Simulation summary

crystal, space group, case, theory, result
Cd4Zn3HgSe4Te4, Cm, -, Stillinger-Weber (force field), transverse wave speed cT in a polycrystalline solid 1.839 km s⁻¹; ΘD (elastic) 200.8 K
Nb3S4, "P6_3/m, hexagonal", "K substituting for Nb, 1 in 12", HSE06, density of electronic states g(E) within roughly 0.4 eV on either side of the Fermi level 0.261 states/eV per atom